Q: What does DFT-PBEsol give for S_{N} (site 1 of 2) in Hf5C2N3 (C2/m) (site fraction 1/9)?
A: The mean density of states in a window of roughly ±0.4 eV centred on E_F is 0.235 states/eV per atom.

Q: What does rSCAN give for a neutral H interstitial in LaB6 (Pm-3m) (28-atom cell)?
A: The mean density of states in a window of roughly ±0.4 eV centred on E_F is 0.120 states/eV per atom.

Task: estimate the DFT (r2SCAN) result for a neutral F vacancy in Rb2PdAgF6 (I4/mmm) (30-atom cell) (remark: doubtful: this method may have relaxed the cell to another structure than the given one).
Answer: mean density of states in a window of roughly ±0.4 eV centred on E_F 0.205 states/eV per atom

Q: What does PBE+D3(BJ) give for a neutral S vacancy (next to 1 Mo and 2 Ti) in TiMo2ReS8 (Pmm2) (24-atom cell)?
A: The mean density of states in a window of roughly ±0.4 eV centred on E_F is 0.378 states/eV per atom.

Q: What does DFT-PBEsol give for Co_{Pt} (site 3 of 4) in ordered PtGe0.25Si0.75 (Pm) (site fraction 1/16)?
A: The mean density of states in a window of roughly ±0.4 eV centred on E_F is 0.264 states/eV per atom.

Q: What does DFT-PBE give for Ta_{Zr}[0] in ZrTa2C3 (P-3m1) (periodic cell with 24 atoms)?
A: The mean density of states in a window of roughly ±0.4 eV centred on E_F is 0.315 states/eV per atom.

Task: estimate the rev-vdW-DF2 result for ZrSnTe4 (P-3m1).
Answer: mean density of states in a window of roughly ±0.4 eV centred on E_F 0.446 states/eV per atom

Task: estimate the DFT (r2SCAN) result for a neutral Ni vacancy in NiAsP (Pca21) (24-atom cell).
Answer: mean density of states in a window of roughly ±0.4 eV centred on E_F 0.322 states/eV per atom